First-principles data

Task: estimate the r2SCAN+rVV10 result for monoclinic K2Cu2USe4 [No. 12].
Answer: effective mass of electrons along the crystallographic b axis 4.0 m₀ and m<sub>e</sub>* along [10−1] 46 m₀

Q: What does DFT-r2SCAN give for LiMgAsO<sub>4</sub> [Cmcm]?
A: The m<sub>e</sub>* along a is 0.43 m₀, the effective mass of electrons along the crystallographic b axis is 0.50 m₀ and the effective electron mass in the c direction is 0.53 m₀.

Task: estimate the r2SCAN+rVV10 result for PdGeSeS<sub>2</sub> [C2/m].
Answer: effective mass of electrons along the crystallographic b axis 0.31 m₀, electron m* at 3° relative to the a–b plane normal 0.37 m₀ and electron effective mass at 3° from the a axis 1.7 m₀

Task: estimate the DFT-r2SCAN result for Y3CuO6 [P-1].
Answer: electron effective mass at 8° from the b axis 1.1 m₀, conduction-band effective mass at 37° from the c axis 4.4 m₀ and m<sub>e</sub>* (38° from a*) 6.4 m₀

Q: What does r2SCAN+rVV10 give for Tl<sub>2</sub>AsCl<sub>5</sub> [I4mm]?
A: The in-plane electron effective mass m*<sub>ab</sub> is 0.72 m₀ and the effective electron mass in the c direction is 0.81 m₀.

Q: What does r2SCAN+rVV10 give for Rb<sub>2</sub>Mg<sub>5</sub>As<sub>4</sub> [Cmcm]?
A: The effective mass of electrons along the crystallographic b axis is 0.14 m₀, the effective electron mass in the c direction is 0.16 m₀ and the m<sub>e</sub>* along a is 0.17 m₀.

Task: estimate the DFT-r2SCAN result for Ra<sub>3</sub>Yb<sub>4</sub>O<sub>9</sub> [R32].
Answer: in-plane electron effective mass m*<sub>ab</sub> 34 m₀

Task: estimate the r2SCAN+U result for VSi2O6 [Pbca].
Answer: effective electron mass in the c direction 7.9 m₀ and m<sub>e</sub>* along a 13 m₀

Q: What does r2SCAN+rVV10 give for GST-124 [Pbam]?
A: The effective mass of electrons along the crystallographic b axis is 0.21 m₀, the effective electron mass in the c direction is 0.38 m₀ and the m<sub>e</sub>* along a is 0.42 m₀.

Q: What does r2SCAN+rVV10 give for Li<sub>2</sub>C<sub>2</sub>N<sub>8</sub>·2H<sub>2</sub>O [P-1]?
A: The electron effective mass at 2° from the a axis is 2.8 m₀, the m<sub>e</sub>* at 13° from [011] is 19 m₀ and the m<sub>e</sub>* at 12° from [01−1] is 26 m₀.

Q: What does DFT-r2SCAN give for FrPbF3 [R3c]?
A: The in-plane electron effective mass m*<sub>ab</sub> is 0.92 m₀ and the effective electron mass in the c direction is 0.65 m₀.

Task: estimate the r2SCAN+rVV10 result for AuAlSe<sub>2</sub> [I-42m].
Answer: in-plane electron effective mass m*<sub>ab</sub> 0.55 m₀ and effective electron mass in the c direction 0.39 m₀